Simulation summary

Crystal & Space group & Functional & Shortest Pa–S bond length [Å] & Shortest Rb–S bond length [Å] \\
\hline
RbPa$_{2}$S$_{5}$ & Immm & r²SCAN+rVV10 & 2.63 & 3.43 \\